Calculated properties

Calculations on an O atom (bonded to 2 Ga and 1 Zn; 3.08 Å from the defect) at interstitial H (charge +1; as a hydroxyl; nearest metals Ga at 2.3 Å, Zn at 2.7 Å, In at 2.7 Å, Ga at 2.9 Å and In at 2.9 Å) in a-In–Ga–Zn–O with cation ratio In:Ga:Zn = 1:3:2 with r²SCAN (remark: not checked against measurements; a learned potential made the glass; without the cell's charged background, about 0.2 eV higher per unit of positive charge; with the core hole its sign may differ) yield an initial-state O 1s binding-energy shift (relative to its element's mean in the defect-free film) of 0.10 eV and an initial-state O 1s binding-energy shift (relative to the same atom without the defect) of 0.15 eV.